r²SCAN, with a whole hole predicts that LaCoO3 (C2/c) has a photon energy of the first O K-edge NEXAFS peak (FCH) of 528.7 eV, an energy of the first inflection in the oxygen K-edge XANES in the full core-hole (FCH) approximation of 528.3 eV and a position of the oxygen K-edge absorption maximum in the full core-hole (FCH) approximation of 534.4 eV.